crystal & symmetry & case & method & remark & E_vac − E_VBM [eV] \\
\hline
double perovskite Ba₂CdTeO₆ & - & (110) surface plane, film 5.9 angstroms in thickness & HSE & - & 6.5 \\
NbCoTe₂ & P3m1 & ultrathin sheet, layer number N = 1 & LAK & doubtful & 4.9 \\
InGaN₂ & Pmc2₁ & (100) surface plane, film 8.3 angstroms in thickness & LDA & - & 5.5 \\
Mg₂C & Fm3̄m & (111) surface plane, film 18.8 angstroms in thickness & HSE & - & 3.3 \\
Ba₂AuSb & - & (110)-cut slab, around 12 Å in thickness, indices relative to the ordered structure's axes, outermost Sb exchanged for As & MS0 & - & 2.9 \\
In₃GaAs₄ & P3m1 & (112̄0) surface plane, film 6.3 angstroms in thickness & HISS+SOC & - & 5.8 \\
Fe₂P₂O₇ & C2/m & (010) surface plane, film 8.0 angstroms in thickness & r2SCAN+rVV10 & doubtful: the cells may differ in a second way, such as a distortion that only some of them made, so their differences needn't come from the stated change & 4.3 \\
YHOSe & P2₁/m & (010) surface plane, film 17.8 angstroms in thickness & r²SCAN & - & 5.0 \\
CsIBr₂ & R3̄m & (101̄0) surface plane, film 3.7 angstroms in thickness & HSE & doubtful: a label or description may not fit the structure that was computed & 7.2 \\
Ga4SiO8 & C2/m & (001) surface, 15.1 Å film & HSE & - & 7.7 \\
K₂MnH₆ & Fm3̄m & (110) surface plane, film 11.4 angstroms in thickness & r2SCAN+rVV10 & - & 6.0 \\
AgBS₂ & P2₁ & (100) surface plane, film 13.0 angstroms in thickness & mTASK & - & 5.8 \\